First-principles data

We ran LDA on CoAl4 (I4/m, no. 87) and found that its near-Fermi-level density of states (DOS, window half-width ≈ 0.2 eV) is 0.477 states/eV per atom.
When NaCl-type zinc telluride is calculated with LDA, the near-Fermi-level density of states (DOS, window half-width ≈ 0.2 eV) is 0.461 states/eV per atom and the average Fermi velocity is 6.611 10⁵ m/s.
We ran revTPSS on strontium (Sr) (P63/mmc, no. 194) and found that its near-Fermi-level density of states (DOS, window half-width ≈ 0.2 eV) is 1.353 states/eV per atom and its average Fermi velocity is 2.635 10⁵ m/s.
We ran PBE+D3(BJ) on HfPtSSe3 (P3m1, no. 156) and found that its near-Fermi-level density of states (DOS, window half-width ≈ 0.2 eV) is 0.108 states/eV per atom.
We ran PBEsol on Hf2AuCuSi4 (P-4m2, no. 115) (ε_biax = +1.6% in the (110) plane) and found that its near-Fermi-level density of states (DOS, window half-width ≈ 0.2 eV) is 0.391 states/eV per atom and its average in-plane stress (tensile positive) is 4.523 GPa.
When VW2Si6 (C2/m) is calculated with r²SCAN, the near-Fermi-level density of states (DOS, window half-width ≈ 0.2 eV) is 0.291 states/eV per atom.
When CoPt2NiAl4 (Pm, no. 6) is calculated with revPBE, the near-Fermi-level density of states (DOS, window half-width ≈ 0.2 eV) is 0.424 states/eV per atom.
When a sheet of Ti3SeS5 is calculated with PBEsol, the near-Fermi-level density of states (DOS, window half-width ≈ 0.2 eV) is 0.197 states/eV per atom.